[PBEsol] tetragonal Ba4Ge3O10 in I4/mmm: me* = 0.26 m0
[rVV10] C8H12N4 in P-1: me* = 3.48 m0
[vdW-DF-cx] rhombohedral Zn3Al2O6 in R3m: me* = 0.30 m0
[PBEsol] monoclinic ordered Sc0.5Ga0.5N in Cm, keeping the ScAlN2 lattice (remark: doubtful): me* = 0.24 m0
[PBEsol] tetragonal GaAl4As2Sb3 in I-4m2, (001) plane strained biaxially by -0.5%: me* = 0.18 m0
[rev-vdW-DF2] orthorhombic CuC2N3 in Cmcm, +2% strain along the [001] axis, no transverse cell relaxation: me* = 0.38 m0
[r2SCAN] monoclinic K2CO3 in P2_1/m: me* = 0.63 m0
[HSE06] CaMg2S3 in C2/m (remark: doubtful): me* = 0.42 m0
[PBEsol] monoclinic K2PdCd2Cl8 in C2/m (remark: doubtful): me* = 2.73 m0
[LAK] tetragonal MgBeSi2As4 in I-4: me* = 0.38 m0
[HSE06] rhombohedral ZnGa2SnO6 in R3, +2% [11-20] uniaxial strain: me* = 0.24 m0
[rVV10] C6H16O14 in P-1, at 2 GPa: me* = 0.67 m0
[LDA] hexagonal MgWN2 in P6_3/mmc, (0001) plane strained biaxially by -1%: me* = 0.59 m0
[MS2] Sr4BaS5 in I4/mmm: me* = 0.45 m0
[HSE06] rhombohedral SrIn2CdCl6 in R3: me* = 0.79 m0
[MS0] trigonal In3Al3P4As2 in P3m1 (remark: doubtful): me* = 0.12 m0